Compound & Case & Theory & Remark & Thermodynamic charge-state transition energy (+2/+1) measured from the valence band top of amorphous InGaZn$_4$O$_7$ [eV] \\
\hline
V_O defect in the interface region of a-HfO$_2$ on a-InGaZn$_4$O$_7$ & a-HfO$_2$ side, 0.2 Å from interface 1, local coordination 2 Hf + 1 Zn & TASK & one site in one model; one charge is only metastable; the defect moves or rebonds away from this site; includes a wider rearrangement of the stack; not converged with the cell's size; a lower structure may be missing; the same calculation in HSE06 missed its lab check & 5.09 \\